DFT results

We ran HISS on a regular In-O bond near the amorphous Al2O3/bixbyite In2O3(001) interface (0.3 Å into the amorphous Al2O3 from interface 1, total charge 0, reaction: In-O + H2 → In-H + H-O) (remark: one path at one site in one model; the bonds that change differ from those named; the products have a lower arrangement; not checked against measurements) and found that its relative energy of the final state (zero: separated neutral site and H2 gas molecule) is 0.69 eV.